First-principles data

When the tetragonal RhCo (110) surface [P4/mmm, No. 123] (d_slab = 9.2 Å) is calculated with HSE06 (remark: doubtful: the run may have ended in a false, metastable or unconverged electronic or spin state), the work function φ is 4.51 eV.
We ran PET-OMat-S (machine-learned potential) on a neutral C vacancy in Y2CSe [P63/mmc] (32-atom cell, from the pure elements) and found that its energy of formation is 1.26 eV.
We ran PBEsol on the hexagonal BaZnSn (11-20) surface [P6_3/mmc, No. 194] (d_slab = 7.0 Å) and found that its E_surf is 0.80 J/m2.
We ran r2SCAN on the trigonal Co3CuAl2 (11-20) surface [P3m1, No. 156] (d_slab = 5.2 Å) and found that its DOS within ~0.2 eV of EF is 0.615 states/eV per atom, its near-EF spin polarization is -31.69 % and its maximum site-projected spin moment is 1.884 μ_B.
When a Cl-for-Br substitution (ClBr) in tetragonal Tl5Te2Br [I4/mcm, No. 140] (1/4 substitution) is calculated with HSE06, the computed largest spacing between adjacent energy levels near the Fermi level is 0.516 eV and the computed energy gap between occupied and unoccupied states is 0.516 eV.
We ran sX-LDA on the orthorhombic BeHgZnTe3 (010) surface [Imm2, No. 44] (d_slab = 6.4 Å) and found that its computed minimum direct band gap is 1.652 eV.
We ran SevenNet-l3i5 (machine-learned potential) on Ge substituting for Ga in AgCd2GaTe4 [I-42m] (1 in 4) and found that its energy of substitution is 0.94 eV.
When the rhombohedral BaLa2Pt (11-20) surface [R-3m, No. 166] (d_slab = 10.6 Å) is calculated with HISS, the computed band-gap energy is 0.00 eV.